Compound	System	Method	Remark	Thermodynamic charge-state transition energy (+2/+1) from the valence band top of Si₀.₇₅Ge₀.₂₅ [eV]
an O vacancy near the interface of HfO2/SiO2 on Si0.75Ge0.25(001) strained to Si	1.3 Å into the amorphous SiO2 from interface 1, the upper (001) face of Si0.75Ge0.25 against SiO2	HISS	one site in one model; a metastable level in HSE06; the same calculation in HSE06 missed its lab check	0.23
a regular Si-Si bond with added 2 F near the interface of SiO2 on Si0.75Ge0.25(001) strained to Si	1.5 Å into the Si0.75Ge0.25 from interface 1	HISS	one site in one model; a metastable level in HSE06; includes a wider rearrangement of the stack; the same calculation in HSE06 missed its lab check	0.10